Computed values

Crystal & Symmetry & System & Method & Remark & Result \\
\hline
(0001) 4H-Cu surface & #194 & 6.2 Å thick & PBEsol & - & mean nearest-neighbor separation 2.498 angstrom; film thickness (nucleus to nucleus) 4.057 angstrom; closest atom–atom distance 2.498 angstrom \\
CuO (copper oxide) & #186 & - & LDA (VWN) & - & mean density of states in a window of roughly ±0.4 eV centred on E_F 0.997 states/eV per atom \\
HfZrN2 (hafnium zirconium nitride) & #123 & (110) slab, 11.4 Å thick & PBE & - & work function 2.3 eV \\
SnPtSe2S2 & - & freestanding sheet & HSEsol & doubtful: it includes the strain energy of another functional's geometry & enthalpy of mixing from the two-dimensional end members SnPtS4 and SnPtSe4 of the same structure type 21.73 meV/atom \\
InGaN2 (indium gallium nitride) & #156 & S_N (next to 1 Ga and 3 In), at a (0001) biaxial strain of +1% (ordered structure's axes), site fraction 1/18 & PBEsol & - & lattice parameter a 3.388 angstrom; unit-cell parameter c 5.576 angstrom; average bond length at the dopant site (4 nearest neighbors) 2.383 angstrom; volume change per atom 2.194 % \\
K4ZnP2 (potassium zinc phosphide) & #166 & (11-20) slab, 14.1 Å thick & PBE & - & mean nearest-neighbor separation 2.797 angstrom; film thickness (nucleus to nucleus) 11.41 angstrom; closest atom–atom distance 2.222 angstrom \\
(11-20) AlB2-type ScB2 surface & - & 4.7 Å thick & LDA & - & mean density of states in a window of roughly ±0.2 eV centred on E_F 0.685 states/eV per atom \\
Ba4Zr2SnPbO12 & #139 & - & PBE & doubtful: it includes the strain energy of another functional's geometry & formation energy -2.6 eV per atom \\